First-principles data

formula & system & method & remark & harmonic wavenumber [cm-1] \\
\hline
α-cristobalite SiO2(101) with 4.9 single silanols per nm² & band of the bend of OH bonded to Si (mixed with the Si-O stretch of OH bonded to Si; motion of the slab's own bonds; the higher in wavenumber of 2 such; one mode per cell) at the reacting site before the step O-HfCl3* + O → O-HfOCl2* + Cl (earlier: HfCl4 binds at O-H and loses Cl as HCl), 1.6 nm² cell & r2SCAN+rVV10 & such values missed their lab check in r2SCAN+rVV10 & 972 \\